DFT results

hydroxylated α-Al₂O₃(0001) slab carrying 15.3 bridging OH groups per square nanometer of surface, Ga atom (bonded to C, and to O of the surface) of intact adsorbed GaMe, adsorption density 0.73 nm⁻² by r²SCAN+rVV10 -> interatomic distance between bonded Ga and C atoms 2.04 Å, r(Ga_ads–O_surf) 2.21 Å, vertical distance above the highest heavy atom of the adsorbate-free surface 2.2 Å
bare Rh(111) surface, Ga atom (in CH3Ga; bonded to C, and to 3 Rh of the surface) of reacted GaMe3 (split into CH3Ga (on Rh) and 2 × CH3 (on Rh)), adsorption density 1.01 nm⁻² by r²SCAN+rVV10 (remark: other products may be lower) -> interatomic distance between bonded Ga and C atoms 1.95 Å, minimum Ga–Rh bond distance to the substrate 2.42 Å, largest Ga(adsorbate)–Rh(surface) bond distance 2.57 Å, vertical distance above the highest heavy atom of the adsorbate-free surface 1.9 Å
gaseous methylgallium (GaMe), Ga atom (bonded to C), isolated gas-phase molecule by r²SCAN+rVV10 -> interatomic distance between bonded Ga and C atoms 2.02 Å